Calculated properties

Crystal; Space group; Theory; Formation energy [eV/atom]
YPbPI2; P-6m2; r2SCAN+rVV10; -0.8